{"compound": "the first transition state in the aqueous cleavage of the Si-O bond of Si(CH3)(OH)2-OSiH3 (a cluster model of a low-k organosilicate) by H3PO4 with H3O⁺", "system": "3 further explicit waters, etchant at 1 mol/L, its parts already together, associative path; at this point: Si-O forms and H transfer", "method": "B3LYP-D4/C-PCM", "Si–O distance to the leaving group [angstrom]": 1.683, "imaginary frequency magnitude [cm-1]": 86, "bond-forming Si–O distance [angstrom]": 2.229, "angle between the incoming and leaving groups at the reaction center [°]": 173}